Simulation summary

amorphous-state ZrF4, reaction Zr* + 4 F* + 2 NH3(g) → Zr vacancy + ZrF4(NH3)2(g) at a top Zr atom (originally bonded to 6 F), 1.39 nm² surface cell by rev-vdW-DF2//r²SCAN+rVV10 (remark: not checked against measurements; one site of one small amorphous model) → overall reaction energy per removed atom 0.71 eV
ZrO2(-111) (monoclinic, fluorinated surface, 18.0 F/nm²), reaction Zr* + 4 F* + PMe3(g) → Zr vacancy + ZrF4(PMe3)(g) at a top Zr atom (originally bonded to 6 F; already out on the surface, 6.4 Å from its lattice site), reconstructed surface, 1.33 nm² cell by HSE06-D3(BJ)//r²SCAN+rVV10 (remark: not checked against measurements; the surface has many rebuilt forms, and lower ones may exist; the surface is metastable, as it has a lower form) → overall reaction energy per removed atom 1.55 eV